DFT results

* SrH2PbO2Br2 (#8): r²SCAN formation energy -1.7 eV per atom